HSE06 ΔSCF on r2SCAN geometries gives an O atom (neighbours Zn at 1.99 Å (which has 4 O), In at 2.14 Å (6 O), In at 2.21 Å (5 O), In at 2.44 Å (6 O); 2.55 Å from the defect) at an O vacancy holding one H (charge -1; as H on metal; the missing O was bonded to 1 In and 2 Zn; nearest metals Zn at 1.6 Å, Zn at 1.8 Å, In at 1.8 Å, In at 2.8 Å and Zn at 2.8 Å) in amorphous In-Ga-Zn oxide (In:Ga:Zn = 1:1:4) (remark: not checked against measurements; a learned potential made the glass; metals trap two of the electrons, and in HSE06 such forms are almost never as stable as charge +1; without the cell's charged background, about 0.2 eV higher per unit of positive charge) a core-level O 1s binding-energy shift (relative to its element's mean in the defect-free film) of -0.73 eV. HSE06 ΔSCF on r2SCAN geometries gives Ti on Ga's site next to a vacancy of Ga in β-Ga2O3 (C2/m) (charge -2, on the Ga site with 4 O at 1.84 to 1.87 Å, atom: O with 3 Ga at 1.89 to 1.94 Å, 2.0 Å from the defect) (remark: such values missed their lab check) a core-level O 1s binding-energy shift (relative to the same site in the perfect crystal) of -1.94 eV and a core-level O 1s binding-energy shift (relative to the mean over O's sites in the perfect crystal) of -1.84 eV. HSE06 ΔSCF on r2SCAN+rVV10 geometries predicts that an O atom (in C5H7O2; bonded to C, and to 2 La of the surface) of reacted acetylacetone (enol) (split into C5H7O2 (on La) and H (on O)) on bare h-La2O3(0001) (adsorbed at an areal density of 0.83/nm²) (remark: its lab check passed, but had no case like this; the substrate's O line converged slowly; other products may be lower; a little less sure, as it converged slowly) has a core-level O 1s binding-energy shift (relative to the substrate's own line) of 3.03 eV. PBEsol ΔSCF on r2SCAN geometries gives Si on Hf's site next to Ti on Hf's site in monoclinic HfO2 (P21/c) (charge 0, atom: O with 1 Si at 1.69 Å and 2 Hf at 2.31 to 2.37 Å, 1.7 Å from the defect) (remark: such values missed their lab check) a core-level O 1s binding-energy shift (relative to the same site in the perfect crystal) of 0.15 eV and a core-level O 1s binding-energy shift (relative to the mean over O's sites in the perfect crystal) of 0.39 eV. HSE06 ΔSCF on r2SCAN geometries gives an O atom (neighbours Ga at 1.87 Å (which has 4 O), Ga at 1.93 Å (4 O), In at 2.13 Å (6 O); 1.46 Å from the defect) at an O vacancy (charge +2; the missing O was bonded to 1 In and 2 Ga; nearest metals Ga at 1.7 Å, In at 2.4 Å, Ga at 2.9 Å, Ga at 3.0 Å and In at 3.4 Å) in a-In–Ga–Zn–O with cation ratio In:Ga:Zn = 3:2:1 (remark: not checked against measurements; a learned potential made the glass; includes a lasting rearrangement of the glass; without the cell's charged background, about 0.2 eV higher per unit of positive charge) a core-level O 1s binding-energy shift (relative to its element's mean in the defect-free film) of 0.80 eV. r2SCAN ΔSCF on HSE06 geometries predicts that an O atom (bonded to 4 Hf at 2.06 to 2.65 Å; 2.5 Å from the defect's centre; 5.2 Å into the amorphous HfO2 from the interface) at interstitial H (charge +1; 4.0 Å into the amorphous HfO2 from the interface) in a stack of a-HfO2/a-SiO2 stack (remark: atoms' shifts narrowly missed their lab check; one small model of the interface; includes a wider rearrangement of the stack) has a core-level O 1s binding-energy shift (relative to the same atom without the defect) of -0.08 eV. LAK ΔSCF on r2SCAN geometries gives an O atom (neighbours Ga at 1.81 Å (which has 4 O), Ga at 1.90 Å (3 O), Zn at 1.90 Å (4 O); 2.82 Å from the defect) at an O vacancy holding one H (charge -1; as H on metal; the missing O was bonded to 2 Ga and 1 Zn; nearest metals Ga at 1.6 Å, Zn at 1.8 Å, Ga at 3.1 Å, Zn at 3.4 Å and Ga at 3.5 Å) in gallium zinc oxide (amorphous, 2 Ga per 1 Zn) (remark: not checked against measurements; a learned potential made the glass; metals trap two of the electrons; without the cell's charged background, about 0.2 eV higher per unit of positive charge) a core-level O 1s binding-energy shift (relative to its element's mean in the defect-free film) of -0.67 eV. r2SCAN ΔSCF on r2SCAN+rVV10 geometries gives an O atom (bonded to 2 Si of the surface) of reacted SOCl2 (split into Cl2S (with no bond to the surface) and O (on Si)) on OH/H-terminated Si(100)-(2×1) (one of each per dimer, all OH on the same side of the dimer row) (adsorbed at an areal density of 0.85/nm²) (remark: not checked against measurements; the surface is metastable, as it has a lower form; other products may be lower) a core-level O 1s binding-energy shift (relative to O bonded to S in gaseous SOCl2) of -3.45 eV, an initial-state part of the O 1s shift (relative to O bonded to S in gaseous SOCl2) of -1.58 eV and a final-state (screening) part of the O 1s shift (relative to O bonded to S in gaseous SOCl2) of -1.87 eV. HSE06 ΔSCF on r2SCAN geometries gives an O atom (of a hydroxyl; neighbours Ga at 1.96 Å (which has 5 O), In at 2.18 Å (6 O), Zn at 2.33 Å (5 O); H at 0.974 Å; 0.97 Å from the defect) at interstitial H (charge -1; as a hydroxyl; nearest metals Zn at 2.4 Å, Zn at 2.4 Å, Zn at 2.4 Å, Ga at 2.6 Å and In at 2.7 Å) in a-In–Ga–Zn–O with cation ratio In:Ga:Zn = 5:1:6 (remark: a learned potential made the glass; it may ionize in a larger cell; metals trap two of the electrons, and in HSE06 such forms are almost never as stable as charge +1; includes a lasting rearrangement of the glass; without the cell's charged background, about 0.2 eV higher per unit of positive charge) a core-level O 1s binding-energy shift (relative to its element's mean in the defect-free film) of 1.78 eV. PBEsol ΔSCF on HSE06 geometries gives an O atom (bonded to 1 Si at 1.66 Å and 1 As at 1.80 Å with an angle of 115°; bonded to the added As; 1.0 Å into the amorphous Si3N4 from the interface) at a Si dangling bond (backed by two N and one O) with As in place of the Si (charge 0; 0.4 Å into the amorphous Si3N4 from the interface) in a stack of layer of SiO2 on top of Si3N4 (remark: atoms' shifts narrowly missed their lab check; one small model of the interface) a core-level O 1s binding-energy shift (relative to the same atom without the defect) of -0.58 eV, an initial-state part of the O 1s shift (relative to the same atom without the defect) of 0.00 eV and a final-state (screening) part of the O 1s shift (relative to the same atom without the defect) of -0.58 eV. PBEsol ΔSCF on HSE06 geometries gives an O atom (bonded to 2 Si at 1.64 to 1.65 Å with an angle of 142°; 2.0 Å from the defect's centre; at the Si/SiO2 interface at the channel's upper face) at a Si dangling bond (backed by two Si and one O) with added F (charge 0; 0.2 Å into the amorphous SiO2 from the Si/SiO2 interface at the channel's upper face) in a stack of HfO2 on Si(001) with a nitrided SiO2 interfacial layer (remark: atoms' shifts narrowly missed their lab check; one small model of the interface) a core-level O 1s binding-energy shift (relative to the mean line inside the amorphous SiO2 on the channel's upper face without the defect) of -0.66 eV, an initial-state part of the O 1s shift (relative to the mean line inside the amorphous SiO2 on the channel's upper face without the defect) of 0.22 eV and a final-state (screening) part of the O 1s shift (relative to the mean line inside the amorphous SiO2 on the channel's upper face without the defect) of -0.88 eV. PBEsol ΔSCF on HSE06 geometries gives an O atom (bonded to 3 Hf at 1.99 to 2.04 Å; 5.8 Å into the amorphous HfO2 from the interface) in a stack of amorphous HfO2 on amorphous InGaZnO4 (remark: atoms' shifts narrowly missed their lab check; one small model of the interface) a core-level O 1s binding-energy shift (relative to the mean line inside the amorphous HfO2) of 0.18 eV, an initial-state part of the O 1s shift (relative to the mean line inside the amorphous HfO2) of 0.03 eV and a final-state (screening) part of the O 1s shift (relative to the mean line inside the amorphous HfO2) of 0.15 eV. HSE06 ΔSCF gives an O atom (bonded to 2 Si at 1.61 to 1.64 Å with an angle of 152°; 3.4 Å from the defect's centre; 0.6 Å into the amorphous Si4O5N2 from the interface) at an O vacancy with added H (charge +1; 0.1 Å into the Si from the interface) in a stack of Si4O5N2 layer on the (001) surface of silicon (remark: atoms' shifts narrowly missed their lab check; one small model of the interface) a core-level O 1s binding-energy shift (relative to the same atom without the defect) of 0.73 eV. LAK ΔSCF on r2SCAN geometries predicts that an O atom (neighbours In at 2.11 Å (which has 5 O), In at 2.20 Å (5 O), In at 2.21 Å (5 O), In at 2.30 Å (4 O); 2.7 Å from the defect) at an O vacancy (charge 0; the missing O was bonded to 4 In; nearest metals In at 1.5 Å, In at 1.9 Å, In at 2.4 Å, In at 2.6 Å and In at 3.7 Å) in amorphous In-Ga-Zn oxide (In:Ga:Zn = 10:1:1) (remark: not checked against measurements; a learned potential made the glass; includes a lasting rearrangement of the glass) has a core-level O 1s binding-energy shift (relative to its element's mean in the defect-free film) of 0.02 eV. LAK ΔSCF on r2SCAN geometries predicts that an O atom (neighbours Ga at 1.83 Å (which has 4 O), Zn at 2.06 Å (4 O), In at 2.07 Å (5 O); 3.84 Å from the defect) at an O vacancy holding one H (charge -1; as H on metal; the missing O was bonded to 3 In; nearest metals In at 1.9 Å, In at 2.2 Å, In at 2.2 Å, Zn at 3.5 Å and Zn at 3.5 Å) in a-In–Ga–Zn–O with cation ratio In:Ga:Zn = 3:1:2 (remark: not checked against measurements; a learned potential made the glass; it may ionize in a larger cell; metals trap two of the electrons, and in HSE06 such forms are almost never as stable as charge +1; includes a lasting rearrangement of the glass; without the cell's charged background, about 0.2 eV higher per unit of positive charge) has a core-level O 1s binding-energy shift (relative to its element's mean in the defect-free film) of -0.01 eV. LAK ΔSCF on r2SCAN geometries gives an O atom (of a hydroxyl; neighbours Ga at 1.99 Å (which has 5 O), In at 2.29 Å (6 O); H at 0.971 Å; 0.97 Å from the defect) at interstitial H (charge -1; as a hydroxyl; nearest metals Ga at 2.4 Å, In at 2.5 Å, In at 2.6 Å, Ga at 3.1 Å and In at 3.2 Å) in indium gallium oxide (amorphous, 1 In per 1 Ga) (remark: a learned potential made the glass; metals trap two of the electrons, and in HSE06 such forms are almost never as stable as charge +1; includes a lasting rearrangement of the glass; without the cell's charged background, about 0.2 eV higher per unit of positive charge) a core-level O 1s binding-energy shift (relative to its element's mean in the defect-free film) of 0.74 eV. r2SCAN ΔSCF gives an O atom (neighbours Zn at 1.98 Å (which has 4 O), Zn at 2.01 Å (4 O), Zn at 2.02 Å (4 O), Zn at 2.14 Å (4 O), Zn at 2.24 Å (4 O); 2.37 Å from the defect) at an O vacancy (charge +2; the missing O was bonded to 4 Zn; nearest metals Zn at 1.7 Å, Zn at 2.4 Å, Zn at 2.7 Å, Zn at 2.9 Å and In at 3.1 Å) in indium zinc oxide (amorphous, 1 In per 5 Zn) (remark: not checked against measurements; a learned potential made the glass; includes a lasting rearrangement of the glass; without the cell's charged background, about 0.2 eV higher per unit of positive charge) a core-level O 1s binding-energy shift (relative to its element's mean in the defect-free film) of 0.51 eV. LAK ΔSCF on r2SCAN geometries gives an O atom (neighbours Ga at 1.93 Å (which has 5 O), Ga at 2.04 Å (5 O), In at 2.28 Å (6 O), In at 2.32 Å (6 O)) in indium gallium oxide (amorphous, 1 In per 2 Ga) (quenched structure 4, no defects) (remark: not checked against measurements; a learned potential made the glass) a core-level O 1s binding-energy shift (relative to its element's mean in the defect-free film) of 0.41 eV. HSE06 ΔSCF predicts that an O atom (bonded to 2 Ga at 1.83 to 1.85 Å and 1 Zn at 2.11 Å; 2.6 Å from the defect's centre; 3.2 Å into the amorphous InGaZnO4 from the interface) at an O vacancy with 2 N in place of 2 O beside it (charge +6; 4.0 Å into the amorphous InGaZnO4 from the interface) in a stack of simulation model 2 of a non-crystalline SiO2 layer over non-crystalline InGaZnO4 (remark: atoms' shifts narrowly missed their lab check; one small model of the interface; includes a wider rearrangement of the stack; an unsure alignment; atoms move off their sites; the defect has rebonded away from its first site) has a core-level O 1s binding-energy shift (relative to the mean line inside the amorphous InGaZnO4 without the defect) of 1.65 eV. PBEsol ΔSCF on r2SCAN+rVV10 geometries gives an O atom (bonded to 2 H, and to Ga of the surface) of intact adsorbed H2O on clean GaAs(110) slab (adsorbed at an areal density of 0.74/nm²) (remark: not checked against measurements) a core-level O 1s binding-energy shift (relative to O bonded to 2 H in gaseous H2O) of -1.49 eV. r2SCAN ΔSCF predicts that an O atom (bonded to 1 Si at 1.57 Å and 1 Mg at 1.84 Å with an angle of 123°; bonded to the added Mg; 4.6 Å into the amorphous SiO2 from the electrode's outer plane) at Mg on Si's site (3.2 Å into the amorphous SiO2 from the electrode's outer plane) in a stack of Mo(110)–amorphous SiO2–Mo(110) junction with O added at an areal density of 1.8 nm⁻² (remark: atoms' shifts narrowly missed their lab check; one small model of the interface; the stack has a lower, rebuilt form; includes a wider rearrangement of the stack; the shift's zero is unsure by a few tenths of an eV) has a core-level O 1s binding-energy shift (relative to the mean line 3 to 5.5 Å from the metal in the amorphous SiO2 without the defect) of -1.83 eV. HSE06 ΔSCF on r2SCAN geometries gives an O atom (of a hydroxyl; neighbours In at 2.21 Å (which has 6 O), In at 2.24 Å (5 O), In at 2.37 Å (6 O); H at 0.992 Å; 0.99 Å from the defect) at interstitial H (charge +1; as a hydroxyl; nearest metals Ga at 2.5 Å, In at 2.6 Å, In at 2.6 Å, In at 2.9 Å and In at 3.1 Å) in a-In–Ga–Zn–O with cation ratio In:Ga:Zn = 5:1:3 (remark: a learned potential made the glass; without the cell's charged background, about 0.2 eV higher per unit of positive charge) a core-level O 1s binding-energy shift (relative to its element's mean in the defect-free film) of 1.42 eV. r2SCAN ΔSCF on HSE06 geometries gives an O atom (bonded to 1 Si at 1.63 Å and 2 Ga at 1.93 to 2.06 Å; 1.8 Å from the defect's centre; 0.6 Å into the amorphous SiO2 from the interface at the metal face (0001) of Al0.25Ga0.75N) at a Ga dangling bond (backed by three N) with added F (charge 0; at the interface at the metal face (0001) of Al0.25Ga0.75N) in a stack of SiO2/Al0.25Ga0.75N (polar faces) (remark: atoms' shifts narrowly missed their lab check; one small model of the interface; the passivant doesn't stay bonded at the defect; the defect has rebonded away from its first site) a core-level O 1s binding-energy shift (relative to the same atom without the defect) of 0.85 eV. HSE06 ΔSCF on r2SCAN geometries predicts that an O atom (neighbours Ga at 1.85 Å (which has 4 O), Zn at 2.01 Å (3 O), Zn at 2.07 Å (5 O), Ga at 2.13 Å (5 O); 2.76 Å from the defect) at an O vacancy (charge 0; the missing O was bonded to 1 Ga and 3 Zn; nearest metals Zn at 1.7 Å, Zn at 1.7 Å, Zn at 1.9 Å, Ga at 2.1 Å and Ga at 3.3 Å) in amorphous In-Ga-Zn oxide (In:Ga:Zn = 1:3:6) (remark: not checked against measurements; a learned potential made the glass) has a core-level O 1s binding-energy shift (relative to its element's mean in the defect-free film) of 0.05 eV. LAK ΔSCF on r2SCAN geometries gives an O atom (neighbours Ga at 1.93 Å (which has 4 O), In at 2.14 Å (4 O), Ga at 2.22 Å (5 O), In at 2.24 Å (5 O)) in amorphous In-Ga oxide (In:Ga = 3:1) (defect-free, quenched sample 7) (remark: not checked against measurements; a learned potential made the glass) a core-level O 1s binding-energy shift (relative to its element's mean in the defect-free film) of 0.51 eV. HSE06 ΔSCF on r2SCAN geometries predicts that an O atom (neighbours Ga at 1.82 Å (which has 4 O), Zn at 1.95 Å (4 O), Ga at 2.01 Å (4 O); 2.88 Å from the defect) at an O vacancy (charge 0; the missing O was bonded to 3 Ga; nearest metals Ga at 1.5 Å, Ga at 1.5 Å, Ga at 2.0 Å, Ga at 3.2 Å and Zn at 3.3 Å) in gallium zinc oxide (amorphous, 5 Ga per 1 Zn) (remark: not checked against measurements; a learned potential made the glass) has a core-level O 1s binding-energy shift (relative to its element's mean in the defect-free film) of -0.88 eV. r2SCAN ΔSCF gives an O atom (neighbours Ga at 1.87 Å (which has 4 O), Ga at 1.88 Å (4 O), In at 2.09 Å (4 O); 3.1 Å from the defect) at an O vacancy holding one H (charge +1; as H on metal; the missing O was bonded to 2 In and 2 Ga; nearest metals Ga at 1.9 Å, Ga at 2.4 Å, In at 2.4 Å, In at 2.8 Å and In at 3.4 Å) in a-In–Ga–Zn–O with cation ratio In:Ga:Zn = 2:3:1 (remark: not checked against measurements; a learned potential made the glass; without the cell's charged background, about 0.2 eV higher per unit of positive charge) a core-level O 1s binding-energy shift (relative to its element's mean in the defect-free film) of 0.45 eV. PBEsol ΔSCF on HSE06 geometries gives an O atom (bonded to 3 Al at 1.73 to 1.89 Å; 2.9 Å from the defect's centre; 3.2 Å into the amorphous Al2O3 from the interface) at an O vacancy with added N (charge -1; 5.3 Å into the amorphous Al2O3 from the interface) in a stack of a-Al2O3/a-In3GaZn2O8 stack (remark: atoms' shifts narrowly missed their lab check; one small model of the interface) a core-level O 1s binding-energy shift (relative to the mean line inside the amorphous Al2O3 without the defect) of -0.73 eV, an initial-state part of the O 1s shift (relative to the mean line inside the amorphous Al2O3 without the defect) of -0.79 eV and a final-state (screening) part of the O 1s shift (relative to the mean line inside the amorphous Al2O3 without the defect) of 0.06 eV. PBEsol ΔSCF on HSE06 geometries predicts that an added O atom (bonded to 1 Ga at 1.88 Å and 2 In at 2.15 to 2.16 Å; 6.4 Å into the amorphous InGaZnO4 from the interface) at interstitial O (charge -2; 6.4 Å into the amorphous InGaZnO4 from the interface) in a stack of a-Al2O3/a-InGaZnO4 stack (remark: atoms' shifts narrowly missed their lab check; one small model of the interface; includes a wider rearrangement of the stack) has a core-level O 1s binding-energy shift (relative to the mean line inside the amorphous InGaZnO4 without the defect) of -1.19 eV, an initial-state part of the O 1s shift (relative to the mean line inside the amorphous InGaZnO4 without the defect) of -1.27 eV and a final-state (screening) part of the O 1s shift (relative to the mean line inside the amorphous InGaZnO4 without the defect) of 0.08 eV. PBEsol ΔSCF on r2SCAN geometries predicts that a hafnium-for-silicon substitution complexed with interstitial oxygen in beta-trisilicon tetranitride (charge -2, atom: O with 1 Si at 1.63 Å and 1 Hf at 2.05 Å, part of the defect) (remark: such values missed their lab check) has a core-level O 1s binding-energy shift (relative to O on N's site at charge +1) of -5.16 eV. HSE06 ΔSCF on r2SCAN geometries predicts that an O atom (of a hydroxyl; neighbours Ga at 1.95 Å (which has 5 O), Ga at 1.99 Å (5 O); H at 0.974 Å; 0.97 Å from the defect) at interstitial H (charge +1; as a hydroxyl; nearest metals Ga at 2.5 Å, Ga at 2.5 Å, Ga at 3.3 Å, Zn at 3.4 Å and Ga at 3.5 Å) in a-In–Ga–Zn–O with cation ratio In:Ga:Zn = 1:3:2 (remark: a learned potential made the glass; without the cell's charged background, about 0.2 eV higher per unit of positive charge) has a core-level O 1s binding-energy shift (relative to its element's mean in the defect-free film) of 2.18 eV. HSE06 ΔSCF on r2SCAN geometries gives La on Zr's site next to Si on Hf's site in HfZrO4 (Pc) (polar orthorhombic phase, Hf and Zr in alternate (001) planes, charge -1, atom: O with 1 Si at 1.65 Å, 1 Zr at 2.19 Å and 1 La at 2.40 Å, 1.7 Å from the defect) (remark: such values missed their lab check) a core-level O 1s binding-energy shift (relative to the same site in the perfect crystal) of 0.39 eV and a core-level O 1s binding-energy shift (relative to the mean over O's sites in the perfect crystal) of 0.15 eV.